Within AM05, BaRhAl<sub>2</sub> [R-3m, rhombohedral] is found to have a density of states within about 0.2 eV of the Fermi level of 0.751 states/eV per atom and a mean Fermi velocity of 4.943 10⁵ m/s.

Within GGA-PBEsol, PbSe<sub>2</sub>O<sub>6</sub> [P2<sub>1</sub>/c, monoclinic] is found to have a formation energy of -0.83 eV/atom.